At the hybrid DFT (HSE06) level, the F_O–Ti_Hf center in HfSiO₄ in I4₁/amd (charge 0, spin 1/2, about Cs symmetry, nucleus: Hf with 8 O at 2.11 to 2.27 Å, 3.57 Å from the atom with the most spin) shows a Voronoi atomic spin population ρ of 0.003 electrons and a N_d↑ − N_d↓ in the atom's PAW sphere of 0.002 electrons.
According to r2SCAN on HSE06 geometries, Ir_Si in 4H-SiC in P6₃mc (4H polytype, charge -1, spin 1, on the hexagonal site of Si, about Cs symmetry, nucleus: C with 3 Si at 1.84 to 1.85 Å and 1 Ir at 2.04 Å, 2.04 Å from the atom with the most spin) (remark: the ground state is unsure) has a Voronoi atomic spin population ρ of 0.162 electrons.
According to DD-PBE0 on HSE06 geometries, Y on Hf's site next to interstitial H in monoclinic HfO2 in P21/c (charge +1, spin 1/2, about C1 symmetry, nucleus: Hf with 7 O at 2.04 to 2.23 Å, 2.14 Å from the atom with the most spin) has a Voronoi atomic spin population ρ of -0.014 electrons.
According to r2SCAN on HSE06 geometries, F on O's site next to Ta on Hf's site in HfZrO4 in Pc (polar orthorhombic phase, Hf and Zr in alternate (001) planes, charge -1, spin 1/2, on the O site with 2 Hf and 2 Zr at a mean 2.19 Å, about C1 symmetry, nucleus: Zr with 7 O at 2.04 to 2.31 Å, 3.17 Å from the atom with the most spin) (remark: this charge is never the stable one) has a Voronoi atomic spin population ρ of 0.102 electrons.